Computed values

- cubic La3 Ni6 Si2 [Im$\bar{3}$m, cubic]: r2SCAN bulk modulus 101 GPa
- trigonal La1 Ni1 P2 Sc1 [P$\bar{3}$m1, trigonal]: r2SCAN bulk modulus 111 GPa
- orthorhombic Ag1 Ge1 P1 S1 [Pca2$_{1}$, orthorhombic]: r²SCAN+rVV10 bulk modulus 66 GPa
- rhombohedral B6 Ga1 O18 Sc1 Sr6 [R$\bar{3}$, rhombohedral]: r2SCAN bulk modulus 97 GPa
- TiGeSe [P4/nmm]: r2SCAN bulk modulus 112 GPa
- orthorhombic Cu1 Mn1 O4 V1 [Cmcm, orthorhombic]: r2SCAN bulk modulus 123 GPa
- tetragonal Bi7 Ga16 Mo1 S32 [I4, tetragonal]: r2SCAN bulk modulus 26 GPa
- tetragonal C4 Nb1 Zr4 [I4/m, tetragonal]: PBEsol bulk modulus 204 GPa